Computed values

Formula & Symmetry & System & Method & Remark & Result \\
\hline
AlH(CH$_3$)$_2$Br on Al-terminated γ-TiAl(110) & - & - & rev-vdW-DF2 & a bond is so stretched that an adsorbate may be little more than its pieces; some starts fell apart, so it may be short-lived & net QTAIM charge on the adsorbate -1.76 e; ΔΦ upon adsorption (1 adsorbate per 1.37 nm²) 0.01 eV; ω$_{max}$ of the adsorbate (harmonic) 3018 cm⁻¹ \\
4H-CSi & - & carbon-on-silicon antisite defect paired with interstitial oxygen, 4H polytype, charge 0, on the Si site with 4 C at 1.88 to 1.89 Å and the C site with 4 Si at 1.88 to 1.90 Å, atom: C with 4 C at 1.56 to 1.70 Å, part of the defect & PBEsol ΔSCF on r2SCAN geometries & such values missed their lab check & C 1s core-level shift with respect to the site-averaged pristine bulk value 2.98 eV \\
reaction Si2H6* → SiH3SiH2* + H* on Si-terminated CoSi2(111) precovered with 6.3 CH2CHCH2 per nm² & - & simulation cell of 1.12 nm² in the surface plane & optB88-vdW//rev-vdW-DF2 & the same calculation in rev-vdW-DF2 missed its lab check on clean surfaces' barriers; the surface itself rearranges; the search may have missed a lower arrangement of the layer; the barrier may be too low, as DFT didn't follow the whole path; a lower path may have been missed & barrier height from the adsorbed reactant to the transition state 2.07 eV; apparent activation barrier, referenced to the gas-phase reactant 1.56 eV \\
a 5-layer stack of BN in Ab Ca Bc Cb Ba stacking & - & sites lettered from the bottom, anions in capitals & r2SCAN+rVV10 & not checked against measurements & VB maximum position w.r.t. the vacuum above the slab (at 0.93 of the Γ→K segment) -5.993 eV; fraction of the VBM state localized on layer 1 from the bottom 0.00 %; fraction of the VBM state localized on layer 2 from the bottom 4 %; fraction of the VBM state localized on layer 3 from the bottom 44 %; fraction of the VBM state localized on layer 4 from the bottom 46 %; fraction of the VBM state localized on layer 5 from the bottom 6 % \\
monoclinic HfO2 & P21/c & F on O's site next to interstitial F, charge -1, spin 1/2, on the O site with 3 Hf at a mean 2.08 Å, about C1 symmetry, nucleus: O with 4 Hf at 2.12 to 2.30 Å, 2.12 Å from the atom with the most spin & HSE06 & - & principal component of A(¹⁷O) with the smallest absolute value 2.22 MHz; principal component of A(¹⁷O) with the second-largest magnitude 3.15 MHz; principal component of A(¹⁷O) with the largest absolute value -14.0 MHz; core correction A$_{1c}$ to the ¹⁷O Fermi-contact hyperfine coupling 3.07 MHz \\
wz-AlN with a cation-site B concentration of 8.33% & - & Al$_{44}$B$_4$N$_{48}$ SQS (one configuration), (0001) film strained biaxially by -1%, homogeneous +P to -P or reverse switching through the layered hexagonal structure & HSE06 on r2SCAN+rVV10 geometries & not checked against measurements & transition-state energy for polarization switching, relative to the initial polar state 456.5 meV per formula unit \\
amorphous InGaZnO4 (cooled at 3 K/ps) & - & O atom (bonded to 2 In and 1 Ga; 3.20 Å from the defect) at interstitial H (charge -1; as H on metal; nearest metals In at 1.8 Å, Ga at 2.7 Å, Zn at 2.9 Å, Ga at 2.9 Å and In at 2.9 Å) & r2SCAN & not checked against measurements; a learned potential made the glass; usually not the lowest form at this charge; includes a lasting rearrangement of the glass; without the cell's charged background, about 0.2 eV higher per unit of positive charge; with the core hole its sign may differ & initial-state O 1s binding energy relative to the average for oxygen in the defect-free film -0.09 eV; defect-induced initial-state shift in the O 1s binding energy of the same atom 0.09 eV \\
the gas-phase reaction InMe2(dmp) + H2O → InMe2(OH) + NMe2Pr & - & dmp: 3-dimethylaminopropyl & PBE0-D3(BJ) & - & size of the imaginary frequency along the reaction coordinate at the transition state 1261 cm⁻¹; O···H separation in the TS structure for the bond undergoing scission 1.219 angstrom; In···C separation in the TS structure for the bond undergoing scission 2.633 angstrom; transition-state C-H bond length (bond being formed) 1.417 angstrom; transition-state In-O bond length (bond being formed) 2.257 angstrom \\